Calculated properties

NaThMg$_{2}$P$_{2}$N in #129 / r2SCAN+rVV10 / magnetic moment 0.00 μB/atom
Ni8O9 in P-31m / r2SCAN+U (remark: the magnetic order is undecided) / magnetic moment 0.59 μB/atom
CsAgTe in P4/nmm / DFT (r2SCAN) / magnetic moment 0.00 μB/atom
ZrTiFeNiSb2 in P21/m / r2SCAN+rVV10 / magnetic moment 0.00 μB/atom
Co$_{8}$Ir$_{15}$Zn$_{9}$ intermetallic in #156 / DFT (r2SCAN) (remark: the magnetic order is undecided) / magnetic moment 0.72 μB/atom
copper sulfide (Cu$_{4}$S$_{3}$) in #166 / DFT (PBEsol) / magnetic moment 0.00 μB/atom
tin molybdenum oxide (Sn$_{2}$MoO$_{7}$) in #14 / r2SCAN+rVV10 / magnetic moment 0.00 μB/atom
TaNClF in #12 / r2SCAN+rVV10 / magnetic moment 0.00 μB/atom
alpha-PdBi$_{2}$ in #12 / DFT (r2SCAN) / magnetic moment 0.00 μB/atom
Sr9As16Te9 in Pmn21 / r2SCAN+rVV10 / magnetic moment 0.00 μB/atom
YMgAl intermetallic in #189 / DFT (r2SCAN) / magnetic moment 0.00 μB/atom
lead thorium oxide (Pb$_{2}$ThO$_{4}$) in #166 / DFT (r2SCAN) / magnetic moment 0.00 μB/atom